First-principles data

Calculations on MoNi2Si2(100) in P4/mbm, #127 (10.1-Å-thick slab) with HSE06 yield a workfunction of 5.3 eV.
With BEEF-vdW, we obtain for Sr4Cu2Al3(110) in C2/m, #12 (15.5-Å-thick slab) a workfunction of 2.8 eV.
Calculations on Ni2SeTe2(001) in P-1, #2 (5.0-Å-thick slab) with HSEsol yield a workfunction of 5.1 eV.
With HISS, we obtain for a (110) film of Ti6C5 (about 9 Å thick) a workfunction of 2.6 eV.
With PBEsol, we obtain for a thin film exposing the (110) face of SnAu (roughly 15 Å in thickness, outermost Sn sites occupied by In) (remark: doubtful) a workfunction of 4.4 eV.
Calculations on CaMg4Au2(001) in P42/mnm, #136 (8.9-Å-thick slab) with r²SCAN+SOC yield a workfunction of 3.6 eV.
With r2SCAN, we obtain for BaCa3Pd(100) in I4mm, #107 (5.7-Å-thick slab) a workfunction of 2.4 eV.
With TM, we obtain for a thin film exposing the (101) face of Hf5AlPb2 (roughly 7 Å in thickness, outermost Pb sites occupied by Ge) a workfunction of 3.7 eV.
With PBEsol, we obtain for Co4Pd(10-11) in R-3m, #166 (4.4-Å-thick slab) a workfunction of 4.7 eV.
Calculations on the (110) surface of ThSe in Pm-3m (15.3 Å film) with r2SCAN yield a workfunction of 2.3 eV.
Calculations on Sc2BiO(001) in P4/nmm, #129 (8.3-Å-thick slab) with r2SCAN yield a workfunction of 3.2 eV.
Calculations on ScAlGe(100) in P4/nmm, #129 (15.4-Å-thick slab) with BEEF-vdW yield a workfunction of 4.0 eV.